When Na3CeNp2Se6 [C2/m] is calculated with r2SCAN+rVV10 shifted to the HSE06 gap, the theoretical onset energy in excess of the band gap E_g is 0.56 eV, the energy at which direct absorption first reaches 10 per micrometre is 2.35 eV, the direct optical absorption coefficient α at λ = 589 nm is 0.98 per μm and the maximum theoretical PV efficiency for a 0.5-micrometer-thick absorber (direct absorption only) is 15.9 %.
We ran r²SCAN on Ta3S4 [P6_3/m] and found that its number of 5d electrons per tantalum atom in filled states is 4.1, its Ta 5d-band center vs. E_F (occupied states) is -3.35 eV, its number of 3p electrons per sulfur atom in filled states is 4.4 and its S 3p-band center vs. E_F (occupied states) is -4.84 eV.